crystal; system; functional; remark; thermochemical threshold at 0 K [eV]
Cl⁻ + InCl₂·THF channel in gas-phase DEA to the adduct InCl₃·THF; thf: tetrahydrofuran; PBE0-D3(BJ)//ωB97X-D3(BJ); not checked against measurements; 0.39
the gas-phase dissociative electron attachment e⁻ + CH3CHF → CHF + CH3⁻; parent molecule: 1-fluoroethyl radical; r2SCAN-D4//ωB97X-D3(BJ); not checked against measurements; 4.01
the gas-phase dissociative electron attachment e⁻ + TiBr2 → TiBr + Br⁻; -; PBE0-D3(BJ)//ωB97X-D3(BJ); not checked against measurements; 1.05
gas-phase dissociative electron attachment e⁻ + Si(NH2)(OMe) → Si(NH2)⁻ + OCH3; -; B2GP-PLYP-D3(BJ)//ωB97X-D3(BJ); "not checked against measurements; a ground state's spin is unsure"; 4.65
gas-phase dissociative electron attachment e⁻ + Hf(NH2)2(NMe2) → Hf(NH2)2 + NMe2⁻; -; PBE0-D3(BJ)//ωB97X-D3(BJ); "not checked against measurements; the spin-orbit correction may lower a closed shell slightly too much"; 3.46
electron-impact cracking of CrOF₄ gas to CrOF₃⁺ + F + 2e⁻; -; PBE0-D3(BJ)//ωB97X-D3(BJ); not checked against measurements; 12.90
gas-phase dissociative ionization e⁻ + B(vinyl)Cl2 → B(vinyl)Cl + Cl⁺ + 2 e⁻; -; PBE0-D3(BJ)//ωB97X-D3(BJ); not checked against measurements; 18.12
gas-phase dissociative electron attachment e⁻ + BMe2(CH2tBu) → BMe(CH2tBu) + CH3⁻; -; PBE0-D3(BJ)//ωB97X-D3(BJ); not checked against measurements; 4.23